At the SevenNet-0 (machine-learned potential) level, La2TiFeO6 (space group P4/mmm) shows an atomic volume of 12.6 Å³/atom. At the DFT (PBE) level, SrSnTi2O6 (space group Fm-3m) shows an atomic volume of 12.3 Å³/atom. According to SevenNet-0+D3(BJ) (machine-learned potential), Hf2TiO6 (space group P-3m1) has an atomic volume of 10.2 Å³/atom. According to PET-OMat-S (machine-learned potential), WTi3O8 (space group Cmmm) has an atomic volume of 11.1 Å³/atom.